Fe3Pb (space group P63/mmc) by PBEsol => energy of formation 0.30 eV per atom
KNaSiF6 (space group P312) by SevenNet-0 (machine-learned potential) => energy of formation -3.08 eV per atom
SnCuSb (space group P3m1) by RPA@r2SCAN (remark: doubtful: it includes the strain energy of another functional's geometry) => energy of formation 0.10 eV per atom
ordered Sn0.5Si0.5O2 (space group Pnc2) by RPA@r2SCAN => energy of formation -2.30 eV per atom
ZnAgCuSiSe4 (space group I-4) by r2SCAN-L => energy of formation -0.40 eV per atom
AlGa2P2As (space group Cm) by r2SCAN => energy of formation -0.56 eV per atom
PbMg4Te2Se3 (space group Cm) by r2SCAN => energy of formation -1.09 eV per atom
PbMgF6 (space group R-3) by optB88-vdW => energy of formation -2.71 eV per atom